Computed values

Q: What does r2SCAN meta-GGA give for orthorhombic La₃Mg₂Ga₉ [Immm, orthorhombic]?
A: The electrons per atom (filled shells, La 5d) is 2.3, the band centre from the Fermi level (filled shells, La 5d) is -2.38 eV, the electrons per atom (filled shells, La 4f) is 0.2, the band centre from the Fermi level (filled shells, La 4f) is -1.63 eV, the electrons per atom (filled shells, Ga 4s) is 1.1 and the band centre from the Fermi level (filled shells, Ga 4s) is -6.56 eV.

Q: What does HSE06 hybrid DFT give for orthorhombic Fr₂RbF₃ [Immm, orthorhombic]?
A: The calculated least direct gap is 6.49 eV, the calculated band gap with spin-orbit coupling is 6.27 eV and the calculated least direct gap with spin-orbit coupling is 6.36 eV.

Q: What does r2SCAN+rVV10 give for orthorhombic Rb₂AgHgBr₅ [Cmc2₁, orthorhombic]?
A: The electrons per atom (filled shells, Rb 4p) is 6.0, the band centre from the valence band top (filled shells, Rb 4p) is -9.54 eV, the electrons per atom (filled shells, Ag 4d) is 9.9, the band centre from the valence band top (filled shells, Ag 4d) is -1.91 eV, the electrons per atom (filled shells, Hg 5d) is 10 and the band centre from the valence band top (filled shells, Hg 5d) is -6.26 eV.

Q: What does r2SCAN+SOC give for AgIBr2 [C2/m]?
A: The valence spin splitting is 0.00 meV, the valence spin splitting coefficient α is 0.00 eV Å, the conduction spin splitting is 0.00 meV and the conduction spin splitting coefficient α is 0.00 eV Å.

Task: estimate the r2SCAN meta-GGA result for hexagonal In₁₅Bi [P6̄m2, hexagonal].
Answer: electrons per atom (filled shells, In 5s) 1.3, band centre from the Fermi level (filled shells, In 5s) -4.42 eV, electrons per atom (filled shells, In 5p) 1.7, band centre from the Fermi level (filled shells, In 5p) -3.61 eV, electrons per atom (filled shells, Bi 6s) 1.8 and band centre from the Fermi level (filled shells, Bi 6s) -10.61 eV

Q: What does r2SCAN+SOC give for triclinic C₁₈H₁₂CuIN₆S₂ [P1̄, triclinic]?
A: The valence spin splitting is 0.00 meV, the valence spin splitting coefficient α is 0.00 eV Å, the conduction spin splitting is 0.00 meV and the conduction spin splitting coefficient α is 0.00 eV Å.

Task: estimate the r2SCAN meta-GGA result for tetragonal Ce₂PdIn₈ [P4/mmm, tetragonal].
Answer: net magnetic moment 0.00 μB per atom

Task: estimate the r2SCAN meta-GGA result for cubic PrCd [Pm3̄m, cubic].
Answer: bulk modulus 51 GPa

Q: What does r2SCAN+rVV10 give for CaGeBr4 [C2/m]?
A: The formation energy is -1.42 eV per atom.

Q: What does r2SCAN+U give for monoclinic BaMgMnF₇ [P2₁/c, monoclinic]?
A: The volume is 13.1 Å³ per atom.

Q: What does r2SCAN meta-GGA give for Bi2Cu3O8 [P21/c]?
A: The elastic constant (C44) is 25.9 GPa, the elastic constant (C55) is 57.9 GPa, the elastic constant (C66) is 44.3 GPa, the elastic constant (C15) is 17.2 GPa, the elastic constant (C25) is -4.9 GPa and the elastic constant (C35) is -10.9 GPa.

Task: estimate the HSE06 hybrid DFT result for tetragonal Sr₂CuPoO₆ [I4/m, tetragonal].
Answer: calculated band gap 1.13 eV

Q: What does r2SCAN+rVV10 give for tetragonal Ba₂IrN [P4/mmm, tetragonal]?
A: The quadrupole coupling size (N) is 1.96 MHz and the highest NQR line (N) is 1.47 MHz.

Q: What does r2SCAN meta-GGA give for Ca3Ce2TiP6 [C2/m]?
A: The electrons per atom (filled shells, Ce 5d) is 2.4, the electrons per atom (filled shells, Ce 4f) is 1.0, the band centre from the valence band top (filled shells, Ce 4f) is -0.70 eV, the electrons per atom (filled shells, Ti 3d) is 2.6, the band centre from the valence band top (filled shells, Ti 3d) is -1.95 eV and the electrons per atom (filled shells, P 3p) is 4.1.

Task: estimate the HSE06 hybrid DFT result for cubic Cs₃BiSe₃ [P2₁3, cubic].
Answer: calculated band gap 2.84 eV

Q: What does r2SCAN meta-GGA give for Zr4Nb2In3C3 [C2/c]?
A: The resistivity times mean free path along worst axis is 39.8 ×10⁻¹⁶ Ω m².

Task: estimate the HSE06 hybrid DFT result for K2Li3GaO4 [P21/c].
Answer: calculated band gap 5.35 eV

Q: What does r2SCAN meta-GGA give for NaTbSi2O6 [P-1]?
A: The elastic constant (C44) is 40.5 GPa, the elastic constant (C55) is 63.0 GPa, the elastic constant (C66) is 37.9 GPa, the elastic constant (C14) is -9.3 GPa, the elastic constant (C15) is -5.6 GPa and the elastic constant (C16) is 10.1 GPa.

Q: What does r2SCAN meta-GGA give for LaNiPtAl [R3m]?
A: The volume is 19.9 Å³ per atom.

Q: What does r2SCAN meta-GGA give for rhombohedral BaNiSn₂ [R3̄m, rhombohedral]?
A: The quadrupole coupling size (Ni) is 6.58 MHz and the highest NQR line (Ni) is 3.29 MHz.

Q: What does r2SCAN meta-GGA give for monoclinic Ti₃Ta₂NbC₆ [C2/m, monoclinic]?
A: The nearest neighbours (Ti–C) is 2.18 Å, the nearest neighbours (Ta–C) is 2.21 Å and the nearest neighbours (Nb–C) is 2.22 Å.

Task: estimate the r2SCAN meta-GGA result for CsRbCdGe [Amm2].
Answer: mean electron effective mass 0.39 electron masses

Task: estimate the r2SCAN meta-GGA result for Cs2HPO4·2H2O [P21/c].
Answer: formation energy -1.72 eV per atom

Q: What does r2SCAN meta-GGA give for orthorhombic Ca₃Pt₂As₃ [Cmcm, orthorhombic]?
A: The mean interband ε2 from 800 to 2500 nm is 12.